[rSCAN] WZrN₂ (space group #174): electronic density of states near the Fermi level (within about 0.4 eV) = 0.155 states/eV per atom
[r²SCAN+D4+SOC] BiCdCaF (space group #129): electronic density of states near the Fermi level (within about 0.4 eV) = 0.041 states/eV per atom
[vdW-DF] ZrHfCN (space group #156), tungsten-for-zirconium substitution, with 25% tungsten: electronic density of states near the Fermi level (within about 0.4 eV) = 0.264 states/eV per atom
[GGA-PBEsol] CuZrSiAs (space group #129), gallium-for-silicon substitution, with 12.5% gallium: electronic density of states near the Fermi level (within about 0.4 eV) = 0.197 states/eV per atom
[RPBE] Sr3Zn4Sb4 (space group C2/m): electronic density of states near the Fermi level (within about 0.4 eV) = 0.358 states/eV per atom
[PBE+D3(BJ)] SnPb3CGe3 (space group Amm2): electronic density of states near the Fermi level (within about 0.4 eV) = 0.273 states/eV per atom
[r²SCAN] Hf₄CN₃ (space group #221), neutral interstitial nitrogen, 32 atoms per supercell: electronic density of states near the Fermi level (within about 0.4 eV) = 0.242 states/eV per atom
[GGA-PBEsol] MnTiSr₂O₆ (space group #123) (remark: not the ground state; doubtful): electronic density of states near the Fermi level (within about 0.4 eV) = 0.118 states/eV per atom, electron spin polarization in an energy window around EF = 83.71 %
[GGA-PBEsol] ZrHfC₂ (space group #166), neutral zirconium-on-hafnium antisite, +1% biaxial strain in the (0001) plane (cubic {111}), 32-atom supercell: electronic density of states near the Fermi level (within about 0.4 eV) = 0.162 states/eV per atom
[rev-vdW-DF2] Rb2PdAgF6 (space group I4/mmm): electronic density of states near the Fermi level (within about 0.4 eV) = 0.288 states/eV per atom
[GGA-PBEsol] TaWC2 (space group P-6m2), neutral W vacancy, 32-atom cell (remark: doubtful): electronic density of states near the Fermi level (within about 0.4 eV) = 0.358 states/eV per atom
[GGA-PBE] ZrNb3C4 (space group R-3m), neutral Nb vacancy (site 2 of 2), 32-atom cell: electronic density of states near the Fermi level (within about 0.4 eV) = 0.290 states/eV per atom